DFT results

Task: estimate the RPBE on r²SCAN geometries result for lithium impurity atoms dissolved in HfN (hafnium nitride) (Fm3̄m) (element-rich limits at μi = μi(pure element) or where a vacancy formation energy reaches zero, other compounds neglected) (remark: the same calculation in r2SCAN missed its lab check).
Answer: equilibrium activation energy Q for diffusion via Hf vacancies in the Hf-rich limit, measured from its lowest-energy site 4.17 eV and Q (V_Hf mechanism, equilibrium, N-rich, from the most stable site) 3.40 eV